monoclinic NbMoO5Cl [Cm] was studied in r²SCAN, static, by perturbation theory, where its static Kurtz–Perry effective NLO coefficient d_KP equals 18.07 pm/V and its static SHG d_max (parallel polarizations) equals 32.23 pm/V.
monoclinic ZnAlSbTe [Cc] was studied in r²SCAN, static, by perturbation theory, where its static Kurtz–Perry effective NLO coefficient d_KP equals 62.27 pm/V and its static SHG d_max (parallel polarizations) equals 88.16 pm/V.
tetragonal LaAcO2F2 [P-4m2] was studied in r²SCAN, static, by perturbation theory, where its static Kurtz–Perry effective NLO coefficient d_KP equals 4.67 pm/V and its static SHG d_max (parallel polarizations) equals 6.38 pm/V.
rhombohedral Sb2O3 [R32] was studied in r²SCAN, static, by perturbation theory, where its static Kurtz–Perry effective NLO coefficient d_KP equals 0.98 pm/V and its static SHG d_max (parallel polarizations) equals 1.42 pm/V.
tetragonal Li2BaTiO4 [I-42m] was studied in r²SCAN, static, by perturbation theory, where its static Kurtz–Perry effective NLO coefficient d_KP equals 3.84 pm/V and its static SHG d_max (parallel polarizations) equals 5.25 pm/V.
Within r²SCAN, static, by perturbation theory, rhombohedral YSc3(BO3)4 [R32] is found to have a static Kurtz–Perry effective NLO coefficient d_KP of 1.78 pm/V and a static SHG d_max (parallel polarizations) of 2.58 pm/V.
Within r²SCAN, static, by perturbation theory, monoclinic NbSCl2 [C2] is found to have a static Kurtz–Perry effective NLO coefficient d_KP of 19.76 pm/V and a static SHG d_max (parallel polarizations) of 47.88 pm/V.
tetragonal Li2Ge2NbB3O12 [I-4] was studied in r²SCAN, static, by perturbation theory, where its static Kurtz–Perry effective NLO coefficient d_KP equals 2.64 pm/V and its static SHG d_max (parallel polarizations) equals 3.61 pm/V.
hexagonal RbPb(CO3)F [P-6m2] was studied in r²SCAN, static, by perturbation theory, where its static Kurtz–Perry effective NLO coefficient d_KP equals 5.11 pm/V and its static SHG d_max (parallel polarizations) equals 7.40 pm/V.
Within r²SCAN, static, by perturbation theory, tetragonal BaPbBr2F2 [P4mm] is found to have a static Kurtz–Perry effective NLO coefficient d_KP of 3.13 pm/V and a static SHG d_max (parallel polarizations) of 3.73 pm/V.
triclinic Li4Si2B2O9 [P1] was studied in r²SCAN, static, by perturbation theory, where its static Kurtz–Perry effective NLO coefficient d_KP equals 0.23 pm/V and its static SHG d_max (parallel polarizations) equals 0.40 pm/V.
Within r²SCAN, static, by perturbation theory, SrOsCdH6 [F-43m] is found to have a static Kurtz–Perry effective NLO coefficient d_KP of 16.92 pm/V and a static SHG d_max (parallel polarizations) of 23.12 pm/V.